Crystal & Symmetry & Case & Theory & Remark & Result \\
\hline
Cu(100) (clean surface) & - & O atom (in C5MoO5; bonded to C; one of 5 alike) of reacted Mo(CO)6 (split into C5MoO5 (on Cu) and CO (on Cu)), adsorbate coverage of 0.99 per nm² & r2SCAN ΔSCF on r2SCAN+rVV10 geometries & its lab check passed, but had no case like this; other products may be lower & core-level O 1s binding energy (from the Fermi level, calibrated to one measured line) 532.14 eV \\
rutile TiO2 & #136 & point defect Ni_Ti, charge -1, spin 1/2, about C2h symmetry, nucleus: Ni with 6 O at 1.91 to 2.05 Å, part of the defect and with the most spin & HSE06 hybrid DFT & - & net spin on the atom (in its Voronoi cell) 0.965 electrons; net s spin on the atom (in its PAW sphere) 0.006 electrons; net p spin on the atom (in its PAW sphere) 0.003 electrons; net d spin on the atom (in its PAW sphere) 0.948 electrons \\